[DFT (r2SCAN)] amorphous InGaZnO4, Zn atom (bonded to 3 O; to 4 O without the defect; 2.60 Å from the defect) at an O vacancy (charge 0; the missing O was bonded to 1 Ga and 3 Zn; nearest metals Ga at 1.5 Å, Zn at 1.5 Å, Zn at 2.6 Å, Zn at 2.7 Å and Ga at 3.6 Å) (remark: not checked against measurements; a learned potential made the glass; with the core hole its sign may differ): initial-state Zn 1s binding-energy shift (relative to its element's mean in the defect-free film) = 0.70 eV, initial-state Zn 1s binding-energy shift (relative to the same atom without the defect) = 0.57 eV
[PBEsol ΔSCF on r²SCAN+rVV10 geometries] Ru(0001)-p(2×2)-O (θ = 1/4, hcp sites), N atom (bonded to N, and to Ru of the surface) of intact adsorbed N2, adsorbate coverage of 0.99 per nm² (remark: not checked against measurements): core-level N 1s binding-energy shift (relative to N bonded to N in gaseous N2, after adding the adsorbate-free surface's work function) = -4.32 eV
[PBE0-D3(BJ)//ωB97X-D3(BJ)] the gas-phase dissociative ionization e⁻ + Pt(OAc) → Pt + OAc⁺ (rearranged) + 2 e⁻ (remark: not checked against measurements; a ground state's spin is unsure): thermochemical threshold energy at 0 K = 10.71 eV
[DD-RSH-CAM] ferroelectric LiTaO3 in R3c, Mo on Li's site (remark: less sure for a partly filled d or f shell; an unsure finite-size correction): transition level above valence band (+5/+4) = 2.79 eV, transition level below conduction band (+5/+4) = 3.83 eV
[hybrid DFT (HSE06)] an O vacancy with added N near the interface of amorphous HfO2 on amorphous In2O3, 0.0 Å into the amorphous HfO2 from interface 1 (remark: one site in one model): net spin moment (charge state 0) = 1 μB, length of the N atom's shortest bond, to Hf (charge state 0) = 2.183 Å, intrinsic atomic orbital (IAO) charge of the N atom (charge state 0) = -0.73 e, largest Hirshfeld spin of one atom, on N (charge state 0) = 0.63 μB
[RPBE//rev-vdW-DF2] the reaction C2H5* → CH3CH* + H* on Si-terminated C49-TiSi2(021) (axes a < c < b): activation barrier from the adsorbed reactant = 1.05 eV
[PBEsol on HSE06 geometries] hafnon (HfSiO4), Si antisite on the Hf site, charge +1, spin 1/2, about C1 symmetry, nucleus: Si with 5 O at 1.74 to 1.87 Å and 1 Si at 2.54 Å, part of the defect, 3.05 Å from the atom with the most spin (remark: a lower, rearranged state exists; the isotropic part lacks core polarization): isotropic ²⁹Si hyperfine coupling a = 1.32 MHz, axial ²⁹Si hyperfine coupling b (A∥ = a + 2b) = -0.25 MHz
[RPBE on rescaled rev-vdW-DF2 geometries] Ta-substituted Cu(111) (one host atom replaced in the top layer) (remark: the same calculation in rev-vdW-DF2 missed its lab check on pure metals): substitution energy (Ta taken from solid Ta, Cu returned to solid Cu) = 1.69 eV, segregation energy (from the like site 4.1 Å deep, negative if this site is favored) = 0.52 eV